First-principles data

compound  symmetry  case  functional  result
Sc3Al  P6_3/mmc, no. 194  yttrium incorporated on the scandium sublattice, 5.56% Y  DFT (LDA)  N(E) within ~0.4 eV of EF 1.359 states/eV per atom
SnGe4Si  Imm2  (100) surface, 4.1 Å film, hydrogen-capped  DFT-PBEsol  E_vac − E_VBM 4.9 eV